Computed values

r2SCAN+rVV10 predicts that BiOS in No. 129 has a density of 7.57 g/cm3, an energy above the convex hull of competing phases of 336 meV atom⁻¹, an atomization energy per atom of 3.49 eV/atom and a density of states at the Fermi energy of 0.16 per eV per atom. r2SCAN+rVV10 gives WSnO3 in No. 14 a magnetic moment per atom of 0.00 μB/atom. GGA-PBEsol gives the (100) surface of MoCsO3F in No. 113 a surface energy σ of 0.28 J/m^2. r²SCAN predicts that Ag3Co3Y in No. 139 has a volume of 16.6 Å3/atom.